DFT results

## (2×2) phase of fcc-site O on Ir(111) at 1/4 ML coverage, surface Ir atom (bonded to 9 Ir, and to O of the adsorbate; 1.2 Å below the adsorbate-free surface's top heavy atom) beside intact adsorbed acetylacetone (enol), at a coverage of 0.98/nm²
PBEsol ΔSCF on r²SCAN+rVV10 geometries results
remark: its lab check passed, but had no case like this; a bond of the surface opens
core-level Ir 4f7/2 binding energy (from the Fermi level, calibrated to one measured line): 60.82 eV
core-level Ir 4f7/2 binding-energy shift (relative to the substrate's own line): 0.01 eV

## an isolated pair of neutral V and Zr atoms, lowest electronic state found, positive if the Zr end is positive
scalar-relativistic r²SCAN results
dipole moment (0.25 Å apart): 2.46 D
dipole moment (0.3 Å apart): 2.39 D
dipole moment (0.35 Å apart): 1.75 D
dipole moment (0.4 Å apart): 0.84 D
dipole moment (0.45 Å apart): 1.39 D
dipole moment (0.5 Å apart): -1.92 D